- Mg4ScSe5 (space group I4/mmm), (001) surface, 13.7 Å film: SOGGA (remark: doubtful: it includes the strain energy of another functional's geometry) surface energy per unit area 0.45 J/m²
- CsPbAs (space group R3m): PBEsol (remark: doubtful: it relaxed to a cell whose proportions differ from the given one's by over 8%) electron band mass 0.44 m0
- Li2BaAs2 (space group I4/mmm, tetragonal), lithium-site magnesium (Mg(Li)), site fraction 1/18: r2SCAN (remark: doubtful) total spin moment ms of the cell 1 Bohr magnetons
- BeMg2TeSeS (space group Cm, monoclinic): r²SCAN+D4 energy relative to the composition-weighted average of BeMg2Te2Se and BeMg2SeS2 in their Cm forms -15.89 meV/atom
- NbAu4 (space group I4/m, tetragonal), (101) facet, t_film = 10.5 Å: r²SCAN+D3(BJ)+SOC density of states within about 0.2 eV of the Fermi energy 0.564 states/eV per atom
- KCu2TaSe4 (space group Pm, monoclinic), neutral copper-on-tantalum antisite (Cu(Ta)), supercell of 32 atoms: PBEsol (remark: doubtful: it relaxed to a cell whose proportions differ from the given one's by over 8%) calculated maximum gap around the Fermi energy 1.339 eV, calculated electronic gap between occupied and empty levels 0.000 eV
- ordered W0.5Mo0.5S1.5Te0.5 (space group R3m, rhombohedral), neutral tellurium vacancy (V(Te)), supercell of 54 atoms: r²SCAN+D3(BJ) mean outward displacement of first-shell atoms from the defect site -0.054 angstrom, maximum atomic displacement in the host lattice 0.124 angstrom
- Sc2RuZn4 (space group P4/nmm, tetragonal), (100) facet, t_film = 16.7 Å: r2SCAN density of states within about 0.2 eV of the Fermi energy 0.244 states/eV per atom